1. three-coordinate oxygen vacancy neighboring titanium in the polar HfO2 polymorph at a relative chemical potential Δμ(O) of −2 eV: VASP (HSE06 single points, Freysoldt) optical trap depth E_opt for the first electron 3.84 eV, binding energy 0.463 eV
2. defect complex of a threefold-coordinated vacancy with adjacent germanium and scandium impurities in ZrO2 at Δμ(O) = −3.9 eV: VASP (PBEsol, Makov-Payne) optical trap depth E_opt for the first electron 2.59 eV, effective correlation energy U -0.563 eV, binding energy 1.37 eV